DFT results

SnGe3Si6 (No. 119) by r2SCAN meta-GGA => hole mass (harmonic mean over directions) 0.167 m_e
MgCd4Te3S2 (No. 8) by DFT (PBEsol) => hole mass (harmonic mean over directions) 0.242 m_e, highest zone-centre vibration of the computed cell 342.3 cm⁻¹, energy of mixing from MgCd4Te5 and MgCd4S5 in the Imm2 structure 33.67 meV/atom
SrAg2Te2 (No. 164) by r2SCAN meta-GGA => hole mass (harmonic mean over directions) 0.261 m_e
RbBrF2 (R-3m) by vdW-DF-cx => hole mass (harmonic mean over directions) 2.696 m_e, elastic constant C11 31.35 GPa, elastic constant C12 19.38 GPa, elastic constant C13 22.17 GPa, elastic constant C33 35.97 GPa
TiSi2C3 (No. 156) by r2SCAN meta-GGA (remark: doubtful) => hole mass (harmonic mean over directions) 0.712 m_e
NaIrTe2 (No. 164) by r2SCAN meta-GGA => hole mass (harmonic mean over directions) 0.570 m_e
Sr2Si3GeO10 (No. 2) by PBEsol+D3 (remark: doubtful) => hole mass (harmonic mean over directions) 2.453 m_e
PBiO5 (C2/c) by DFT (PBEsol) => hole mass (harmonic mean over directions) 2.337 m_e, shear modulus (Hill average) 31.24 GPa, Young's modulus (Hill average) 79.84 GPa, Poisson's ratio (Hill average) 0.278, longitudinal speed of sound in a polycrystal 4.305 km/s
Ca2VO3 (C2/m) by r2SCAN meta-GGA (remark: doubtful) => hole mass (harmonic mean over directions) 7.625 m_e
RbCsIn2Se4 (P-6m2) by DFT (PBEsol) => hole mass (harmonic mean over directions) 0.633 m_e, shear modulus (Hill average) 18.14 GPa, Young's modulus (Hill average) 47.01 GPa, elastic constant C11 61.32 GPa, elastic constant C12 30.37 GPa
Y4AlGaN6 (C2/m) by TASK => hole mass (harmonic mean over directions) 0.580 m_e
CaMgS2 (No. 123) by r2SCAN meta-GGA => hole mass (harmonic mean over directions) 0.495 m_e
Mg2Zn3STe4 (No. 160) by rev-vdW-DF2 => hole mass (harmonic mean over directions) 0.244 m_e
BeZnS2 (No. 122) by r2SCAN meta-GGA => hole mass (harmonic mean over directions) 0.626 m_e
Ca4SnPbTe6 (No. 12) by r2SCAN meta-GGA => hole mass (harmonic mean over directions) 0.219 m_e, highest zone-centre vibration of the computed cell 191.6 cm⁻¹, energy of mixing from Ca2SnTe3 and Ca2PbTe3 in the Immm structure 0.218 meV/atom
AgZn2AlS3O (No. 8) by DFT-LDA (remark: doubtful) => hole mass (harmonic mean over directions) 0.857 m_e
AlGa2NO7 (No. 8) by TASK (remark: doubtful) => hole mass (harmonic mean over directions) 2.834 m_e
GaAl2NP2 (No. 8) by revTPSS => hole mass (harmonic mean over directions) 0.472 m_e
BaSrCdB2O6 (No. 8) by r2SCAN+D3(BJ) (remark: doubtful) => hole mass (harmonic mean over directions) 1.417 m_e
CuZn2AlS4 (No. 82) by r2SCAN+D4 => hole mass (harmonic mean over directions) 0.685 m_e
RbBiIn2Cl6 (No. 146) by DFT (PBEsol) => hole mass (harmonic mean over directions) 2.092 m_e, shear modulus (Hill average) 2.25 GPa, Young's modulus (Hill average) 6.41 GPa, elastic constant C11 21.77 GPa, elastic constant C12 19.01 GPa
CsRbCa2Sb2 (P4mm) by r2SCAN meta-GGA (remark: doubtful) => hole mass (harmonic mean over directions) 2.766 m_e
LiScPtSn (No. 216) by rMS-RPBEl => hole mass (harmonic mean over directions) 0.318 m_e
Ca4AsSeSCl (I-4m2) by DFT (PBEsol) (remark: doubtful) => hole mass (harmonic mean over directions) 0.491 m_e
Cs2CaMgSb2 (No. 115) by r2SCAN meta-GGA => hole mass (harmonic mean over directions) 0.888 m_e
Al4TeS3 (No. 8) by r2SCAN+D3(BJ) (remark: doubtful) => hole mass (harmonic mean over directions) 0.626 m_e
As4O2SeS3 (No. 1) by HSE06+D3(BJ) => hole mass (harmonic mean over directions) 0.472 m_e, shear modulus (Hill average) 15.15 GPa, Young's modulus (Hill average) 36.70 GPa, highest zone-centre vibration of the computed cell 760.9 cm⁻¹, Poisson's ratio (Hill average) 0.211
SnHf4O9 (No. 5) by DFT (PBEsol) (remark: doubtful: two programs disagree under PBEsol) => hole mass (harmonic mean over directions) 2.242 m_e
Al2Si2S5O (No. 8) by HISS => hole mass (harmonic mean over directions) 0.585 m_e, shear modulus (Hill average) 55.39 GPa, Young's modulus (Hill average) 138.1 GPa, highest zone-centre vibration of the computed cell 780.5 cm⁻¹, energy of mixing from AlSiO3 and AlSiS3 in the P-31m structure 78.39 meV/atom, Poisson's ratio (Hill average) 0.246
CaBi2TiO6 (No. 146) by r2SCAN meta-GGA => hole mass (harmonic mean over directions) 2.780 m_e
MgCdZn4Se2Te4 (C222) by DFT-LDA => hole mass (harmonic mean over directions) 0.222 m_e, energy of mixing from CdZn2SeTe2 and MgZn2SeTe2 in the I-4m2 structure -0.684 meV/atom
BeCd2O3 (No. 44) by optB86b-vdW (remark: doubtful) => hole mass (harmonic mean over directions) 0.356 m_e